Calculated properties

Within MACE-MPA-0 (machine-learned potential), the barium lead ruthenium oxide Ba2PbRuO6 (C2/m) is found to have an average volume per atom of 15 A^3/atom.
Zr2CN (Pnma) was studied in DFT-PBEsol, where its average volume per atom equals 12 A^3/atom.